Simulation summary

| crystal | space group | case | theory | average outward breathing displacement of the defect's nearest neighbours [angstrom] | largest displacement magnitude among host-lattice atoms [angstrom] |
|---|---|---|---|---|---|
| HfSn3O8 | #71 | neutral vacancy on the O sublattice (V_O) (site 2 of 3), 24-atom supercell | DFT (PBEsol) | -0.042 | 0.461 |